DFT results

## non-crystalline InGaZnO<sub>4</sub>, Zn atom (bonded to 4 O; 3.42 Å from the defect) at an O vacancy (charge 0; the missing O was bonded to 1 In, 1 Ga and 2 Zn; nearest metals Zn at 1.5 Å, Ga at 2.0 Å, Zn at 2.3 Å, In at 2.9 Å and Ga at 3.3 Å)
LAK on r2SCAN geometries results
remark: such values missed their lab check; a learned potential made the glass; the sign means little, as η is near 1
⁶⁷Zn quadrupolar coupling constant C_Q: 17.5 MHz